Within PBEsol, the point defect Cᵢ× in trigonal Ge₃Si₇C₂ [P3m1] (calculated in a cell of 36 atoms) (remark: doubtful: the cells may differ in a second way, such as a distortion that only some of them made, so their differences needn't come from the stated change) is found to have a density of states within about 0.4 eV of the Fermi energy of 0.159 states/eV per atom.